{"compound": "AgIr₄La₈", "space_group": "No. 12", "method": "DFT (r2SCAN)", "average partial charge on lanthanum by Bader partitioning [e]": 1.21, "average partial charge on iridium by Bader partitioning [e]": -2.12, "average partial charge on silver by Bader partitioning [e]": -1.22}
{"compound": "GaCo₂Ca₂", "space_group": "No. 71", "method": "DFT (r2SCAN)", "magnetic moment per atom [μB/atom]": 0.0}
{"compound": "TaMgBiO₅", "space_group": "No. 14", "method": "DFT (r2SCAN)", "electron eff. mass (2° off the (100) normal) [m_e]": 0.93, "effective mass of electrons along the crystallographic b axis [m_e]": 1.4, "effective electron mass at 2° to the c direction [m_e]": 5.0}
{"compound": "AuPt₆Mg₅", "space_group": "No. 71", "method": "DFT (r2SCAN)", "average volume per atom [Å³/atom]": 16}
{"compound": "GaCo₂Sc₆", "space_group": "No. 71", "method": "DFT (r2SCAN)", "average partial charge on scandium by Bader partitioning [e]": 1.17, "average partial charge on cobalt by Bader partitioning [e]": -2.33, "average partial charge on gallium by Bader partitioning [e]": -2.38}
{"compound": "Y2PdCu4Ga3", "space_group": "P-4m2", "method": "DFT (r2SCAN)", "average QTAIM atomic volume of Y [Å^3]": 15.8, "average QTAIM atomic volume of Pd [Å^3]": 20.4, "average QTAIM atomic volume of Cu [Å^3]": 16.0, "average QTAIM atomic volume of Ga [Å^3]": 17.4}
{"compound": "Gd₂GeBr₂", "space_group": "No. 164", "method": "hybrid DFT (HSE06)", "calculated E_g (direct) [eV]": 0.48}
{"compound": "Sn₂CrKCl₈", "space_group": "No. 2", "method": "r²SCAN+U+rVV10 shifted to the HSE06 gap", "E_onset (direct absorption, α = 1/μm) [eV]": 3.18, "calculated absorption edge offset above E_g [eV]": 0.21, "E_onset (direct absorption, α = 10/μm) [eV]": 4.40, "direct contribution to the absorption coefficient at 589 nm [per μm]": 0.00, "maximum theoretical PV efficiency for a 0.5-micrometer-thick absorber (direct absorption only) [%]": 3.1}